Compound; Case; Method; Remark; Result
the reaction CO2* → CO* + O* on Ru/Si-terminated CsCl-type RuSi(110); -; RPBE//rev-vdW-DF2; -; "activation energy (E_a) relative to the adsorbed reactant state 0.81 eV; saddle-point energy with respect to the gaseous reactant 0.89 eV"
reaction Mo(PhEt)2* → Mo(PhEt)* + PhEt* on Mo(110); PhEt: ethylbenzene; RPBE//rev-vdW-DF2; "the path may rise further; only an estimate, as no saddle converged; the reactant is unbound in this method, so this means little"; activation energy (E_a) relative to the adsorbed reactant state 1.12 eV
reaction Rh(CH2CHCHCH2)(Cp)* → Rh(CH2CHCCH2)(Cp)* + H* on Rh(211); -; rev-vdW-DF2; this method missed its lab check; "activation energy (E_a) relative to the adsorbed reactant state 0.98 eV; saddle-point energy with respect to the gaseous reactant -2.86 eV"
CH₂C* → CHC* + H* on Si/Ti-terminated Ti₅Si₃(0001); -; r²SCAN+rVV10//rev-vdW-DF2; "the same calculation in rev-vdW-DF2 missed its lab check; run without spin, with rev-vdW-DF2's change with spin added; the program warned about an electronic state"; activation energy (E_a) relative to the adsorbed reactant state 0.32 eV
the reaction C2H4* → CH2CH* + H* on Si-terminated C49-TiSi2(021) (axes a < c < b); -; rev-vdW-DF2; this method missed its lab check; "activation energy (E_a) relative to the adsorbed reactant state 0.82 eV; saddle-point energy with respect to the gaseous reactant -0.36 eV"
the reaction IrO(CH2CHCH2)* → Ir(CH2CHCH2)* + O* on Ir(211); -; rev-vdW-DF2; "this method missed its lab check; the barrier may be too low, as DFT didn't follow the whole path"; activation energy (E_a) relative to the adsorbed reactant state 0.43 eV
Ru–ring bond cleavage in adsorbed Ru(cyclo[C(CHCH₃)CHCHCHCHCH]) on Ru(0001), giving Ru* and cyclo[C(CHCH₃)CHCHCHCHCH]*; -; optB88-vdW//rev-vdW-DF2; the same calculation in rev-vdW-DF2 missed its lab check; activation energy (E_a) relative to the adsorbed reactant state 0.36 eV
dissociation of adsorbed CH₃CC to adsorbed CH₃C and C on the Al termination of γ-TiAl(110); -; r²SCAN+rVV10//rev-vdW-DF2; "the same calculation in rev-vdW-DF2 missed its lab check; the slab's lower magnetic state isn't used"; activation energy (E_a) relative to the adsorbed reactant state 1.28 eV
MoI₄* → MoI₃* + I* on the Mo/Si-terminated (110) surface of tetragonal MoSi₂; -; r²SCAN+rVV10//rev-vdW-DF2; "the same calculation in rev-vdW-DF2 missed its lab check; the saddle has no imaginary mode on a rigid slab"; "activation energy (E_a) relative to the adsorbed reactant state 0.58 eV; saddle-point energy with respect to the gaseous reactant -5.54 eV"
dissociation of adsorbed MoNF₅ into adsorbed MoF₅ and N on Mo/N-terminated β-Mo₂N(001); -; r²SCAN+rVV10//rev-vdW-DF2; "the same calculation in rev-vdW-DF2 missed its lab check; may include the slab's own magnetism"; activation energy (E_a) relative to the adsorbed reactant state 0.83 eV
the reaction AlI2* → AlI* + I* on Al/Ir-terminated IrAl(110); -; r²SCAN+rVV10//rev-vdW-DF2; "the same calculation in rev-vdW-DF2 missed its lab check; DFT didn't follow the whole path"; activation energy (E_a) relative to the adsorbed reactant state 0.09 eV
H atom transfer from adsorbed CH₂CNH to the Si-terminated NiSi₂(111) surface, leaving CH₂CN*; -; rev-vdW-DF2; this method missed its lab check; "activation energy (E_a) relative to the adsorbed reactant state 1.57 eV; saddle-point energy with respect to the gaseous reactant -0.45 eV"
cyclo[CH₂CH₂CH₂CHCH]* → cyclo[CH₂CH₂CHCHCH]* + H* on the Al-terminated (100) surface of RuAl; -; r²SCAN+rVV10//rev-vdW-DF2; the same calculation in rev-vdW-DF2 missed its lab check; "activation energy (E_a) relative to the adsorbed reactant state 0.97 eV; saddle-point energy with respect to the gaseous reactant 0.08 eV"
CCC* + C* formation from the star isomer of C4* on the Al-terminated (110) surface of Al₃Ta; star-C4: three bare carbon atoms around a fourth; RPBE//rev-vdW-DF2; -; activation energy (E_a) relative to the adsorbed reactant state 1.13 eV
the reaction C2H5* → C2H4* + H* on Al-terminated θ-CuAl2(001) precovered with 4.1 C2H5 per nm²; 1.46 nm² cell; RPBE//rev-vdW-DF2; the surface itself rearranges; "activation energy (E_a) relative to the adsorbed reactant state 1.46 eV; reverse barrier referenced to the products adsorbed separately 1.07 eV; coverage-induced shift of the transition-state energy from its clean-surface value, both relative to the gas phase 0.59 eV"
CH₃NH₂* → CH₂NH₂* + H* on Co/Si-terminated CoSi₂(110); -; rev-vdW-DF2; this method missed its lab check; "activation energy (E_a) relative to the adsorbed reactant state 1.16 eV; saddle-point energy with respect to the gaseous reactant -0.05 eV"